DFT results

According to r²SCAN, FeRh3 (I4/mmm) has a ΔH_f of -0.09 eV atom⁻¹.
According to r2SCAN+rVV10, triclinic TaBrCl4 (P-1) has a ΔH_f of -1.53 eV atom⁻¹.